{"formula": "monoclinic GeNa3Te3", "sg": "P2_1/c, no. 14", "measured": "GeNa3Te3 (monoclinic): density = 3.91 g/cm³ (X-ray density)", "xc": "r2SCAN+rVV10", "calculated density [g cm⁻³]": 4.00, "formation energy ΔEcp relative to the most competing phases [meV/atom]": 11, "cohesion energy [eV atom⁻¹]": 2.92}